First-principles data

crystal & symmetry & case & method & result \\
\hline
SbO2 & Pna21 & - & a switching path (energies and Berry phases in r2SCAN) & ideal switching field 10.4 MV/cm \\
monoclinic Cu$_5$S$_2$Cl$_3$ & C2 & - & DFT-r2SCAN & volume 18.8 Å³ per atom \\
Sr3TiGeO7 & I4mm & - & DD-r2SCANH with spin-orbit coupling & computed band gap 4.27 eV \\
BiRh3S6 & P-31c & temperature: 300 & Boltzmann equation in r2SCAN+rVV10 & mean lattice thermal conductivity at 300 K by the Boltzmann equation in r2SCAN 6.68 W/(m K); lattice thermal conductivity in its worst direction at 300 K by the Boltzmann equation in r2SCAN 2.75 W/(m K); ratio of the best direction's lattice thermal conductivity to the worst's at 300 K by the Boltzmann equation in r2SCAN 3.15; mean width of the phonons, as a share of their frequency, at 300 K by the Boltzmann equation in r2SCAN 0.91 % \\